Calculated properties

When a Hf atom occupying a Co lattice site (HfCo) in delafossite PdCoO₂ [R-3m, rhombohedral] (sublattice concentration 1/7) is calculated with DFT-r2SCAN (remark: doubtful), the substitutional energy is -4.77 eV.

We ran DFT (LDA) on the neutral Te vacancy (VTe) in Ge₂STe [Cc, monoclinic] (32-atom cell, chemical potentials of the pure elements) (remark: doubtful: it includes the strain energy of another functional's geometry) and found that its formation energy E_f is 2.14 eV.

When the (1 0 0) face of Y₅AsSb₄ [I4/mmm, tetragonal] (4.3 Å thick film) is calculated with DFT-PBEsol, the ionization potential (IP) is 4.22 eV.

When La2ScAg [P4mm] is calculated with PET-OMAD-S (machine-learned potential), the lowest optical phonon frequency at Γ (imaginary shown as negative) is 42.92 cm^-1.

When the neutral Ti vacancy (VTi) in Zr₃Ti₂Pt₃ [P6₃/mcm, hexagonal] (32 atoms per supercell) is calculated with DFT-r2SCAN, the average outward movement of the atoms coordinating the defect site is -0.062 Å and the max. displacement of host atoms is 0.341 Å.

When a neutral Mn vacancy in TaMnFeSn [F-43m] (32-atom cell, from the pure elements) is calculated with DFT-r2SCAN (remark: doubtful: the cells may differ in a second way, such as a distortion that only some of them made, so their differences needn't come from the stated change), the formation energy E_f is 0.42 eV.

When ZrTa₂SiC₄ [P3m1, trigonal] is calculated with DFT-r2SCAN, the DOS within ~0.2 eV of EF is 0.567 states/eV per atom.

We ran DFT-PBEsol on Ru3Pd3Al5Ga [Cmm2] and found that its enthalpy of formation is -0.79 eV/atom.

When CsRb₂LaF₆ [C2/m, monoclinic] is calculated with DFT-r2SCAN, the enthalpy of formation is -3.49 eV/atom.

When the (11-20) surface of BeZn4S5 [R3m] (7.4 Å film) is calculated with DFT-PBEsol, the γ_surf is 0.49 J m-2.

When the (1 0 0) face of AuZn₅ [P2₁/m, monoclinic] (7.7 Å thick film) is calculated with MACE-MPA-0 (machine-learned potential) (remark: doubtful), the γ_surf is 0.84 J m-2.

When a (001)-oriented film of NiAu₂ (around 13 angstroms thick, outermost gold swapped out for copper) is calculated with DFT-HSE06 (remark: doubtful), the E_vac − EF is 4.15 eV.